Computed values

At the r²SCAN on an unrelaxed geometry taken from a crystal level, gaseous Mn2(C7H12N3)2(C5H5)2 (C7H12N3 has SMILES C1CN=C2[N-]CCCN2C1) (from the crystal structure (P1̄, Z = 1, primitive cell)) (remark: the crystal's bond lengths may be wrong, to judge by measurements) shows an energy of the S = 5 state relative to the broken-symmetry S = 0 state of 7.0 kJ/mol, an energy of the S = 4 state relative to the broken-symmetry S = 0 state of 153 kJ/mol, an energy of the S = 3 state relative to the broken-symmetry S = 0 state of 183 kJ/mol, an energy of the S = 2 state relative to the broken-symmetry S = 0 state of 329 kJ/mol, an energy of the S = 1 state relative to the broken-symmetry S = 0 state of 364 kJ/mol and an energy of the S = 0 state relative to the broken-symmetry S = 0 state of 572 kJ/mol.